TiN(100) (clean surface), reaction Mo(NMe2)4 → C8H23MoN4* + H* (by C-H scission, on the surface's metal atoms; Mo(NMe2)4 = tetrakis(dimethylamido)molybdenum) at a full inhibitor layer of bis(dimethylamino)dimethylsilane (bound by SiMe2(NMe2)2 → SiC4H12N* + C2H6N*; 1.1 per nm²), 1.78 nm² of surface per supercell | r2SCAN+rVV10 (remark: its electronic state is in doubt) | QTAIM charge of the reacting Ti atom at the transition state 1.83 e | QTAIM charge of the reacting C atom at the transition state 0.12 e | QTAIM charge of the reacting H atom at the transition state -0.26 e
amorphous TiO2 with 4.1 OH per nm², reaction C6H6N* + H2 → aniline + H* at a full inhibitor layer of aniline (bound by aniline + OH* → C6H6N* + H2O; 2.7 per nm²), 1.46 nm² cell | r2SCAN+rVV10 (remark: one patch of a glass that a learned potential made) | QTAIM charge of the reacting Ti atom at the transition state 2.24 e | QTAIM charge of the reacting N atom at the transition state -1.26 e
clean (001) surface of C54-TiSi2, reaction Mo(NMe2)4 → C8H23MoN4* + H* (by C-H scission; Mo(NMe2)4 = tetrakis(dimethylamido)molybdenum), 1.57 nm² of surface per supercell | r2SCAN+rVV10 (remark: other bonds change too; the slab has a lower form) | QTAIM charge of the reacting Ti atom at the transition state 1.35 e | QTAIM charge of the reacting C atom at the transition state 0.06 e | QTAIM charge of the reacting H atom at the transition state -0.33 e